Computed values

compound  space group  method  remark  result
rhombohedral Co₃Ni₂Si₁₀  R3̄m, No. 166  PET-OMat-S (machine-learned potential)  -  C44 53.17 GPa; Voigt-Reuss-Hill Poisson ratio ν_VRH 0.337
TiMo3C4  P-6m2  MACE-MPA-0 (machine-learned potential)  -  C44 100.8 GPa; maximum zone-centre vibrational frequency of the computational cell 610.6 cm^-1
rhombohedral Ga₇P₄Sb₃  R3, No. 146  PET-OMAD-S (machine-learned potential)  -  C44 32.89 GPa; maximum zone-centre vibrational frequency of the computational cell 352.2 cm^-1; Voigt-Reuss-Hill Poisson ratio ν_VRH 0.257; Vickers hardness (empirical model) 5.616 GPa; speed of sound (longitudinal, polycrystalline) 4.777 km/s; transverse elastic wave velocity in the polycrystal 2.731 km/s
Cd3In  R-3m  MACE-MPA-0 (machine-learned potential)  doubtful: it relaxed to a cell whose proportions differ from the given one's by over 8%  C44 6.40 GPa; Voigt-Reuss-Hill Poisson ratio ν_VRH 0.463; speed of sound (longitudinal, polycrystalline) 2.249 km/s; transverse elastic wave velocity in the polycrystal 0.590 km/s; Debye temperature from elastic wave velocities 69.44 K
trigonal TiTa₇Al₂C₆  P3m1, No. 156  PET-OMat-S (machine-learned potential)  -  C44 163.1 GPa; Voigt-Reuss-Hill Poisson ratio ν_VRH 0.227
tetragonal TiV₂MoO₁₀  P4mm, No. 99  CHGNet 0.3.0 (machine-learned potential)  -  C44 16.89 GPa; Voigt-Reuss-Hill Poisson ratio ν_VRH 0.291
rhombohedral ordered Hf₀.₈Ti₀.₂N  R3̄m, No. 166  PET-OMat-S (machine-learned potential)  -  C44 171.0 GPa; Voigt-Reuss-Hill Poisson ratio ν_VRH 0.259
Ga6N5As  P3m1  GFN1-xTB (tight binding)  -  C44 27.12 GPa; Voigt-Reuss-Hill Poisson ratio ν_VRH 0.304